cesium molybdenum sulfide (CsMo3S3) (space group P63/m, no. 176), (10-10) slab
functional: r2SCAN+rVV10
work function φ: 2.80 eV

Co4Zn9 (space group I-43m), (100) surface
functional: DFT-r2SCAN
work function φ: 4.57 eV

erbium tungsten boride (ErWB4) (space group P6/mmm, no. 191), (10-13) slab
functional: DFT-r2SCAN
work function φ: 3.35 eV

intermetallic Ti2RuRh (space group Fm-3m, no. 225), (2 1 1) slab
functional: DFT-PBEsol
work function φ: 3.94 eV

titanium selenide (Ti3Se4) (space group P63/m, no. 176), (21-30) slab
functional: DFT-r2SCAN
work function φ: 4.74 eV

B2C4W5 (space group P63/mmc, no. 194), (10-13) slab
functional: DFT-r2SCAN
work function φ: 4.83 eV

intermetallic Nb3W (space group Cmmm, no. 65), (0 1 0) slab
functional: DFT-r2SCAN
work function φ: 4.60 eV

tantalum arsenide (Ta5As4) (space group I4/m, no. 87), (1 1 0) slab
functional: DFT-r2SCAN
work function φ: 4.02 eV

intermetallic LiInGa2 (space group P4/mmm, no. 123), (1 1 0) slab
functional: DFT-r2SCAN
work function φ: 4.03 eV

KGa5SnP6 (space group R3m), (11-20) surface
functional: DFT-r2SCAN
work function φ: 4.50 eV

BiGeLa4Pb2Sr (space group C2/m, no. 12), (3 1 -1) slab
functional: DFT-r2SCAN
work function φ: 3.21 eV

pyrite-type PdS2 (space group Pa-3), (100) surface
functional: DFT-r2SCAN
work function φ: 5.18 eV